Calculated properties

| Compound | Symmetry | Method | n(Tb 5d) per atom summed over filled states | Normalized first moment of the occupied Tb 5d projected density of states about the VBM [eV] | n(Cr 3d) per atom summed over filled states | Normalized first moment of the occupied Cr 3d projected density of states about the VBM [eV] | n(Te 5s) per atom summed over filled states | Normalized first moment of the occupied Te 5s projected density of states about the VBM [eV] |
|---|---|---|---|---|---|---|---|---|
| TbCrTeO6 | P-31c | r2SCAN+U | 1.1 | -3.84 | 4.1 | -1.94 | 0.7 | -9.93 |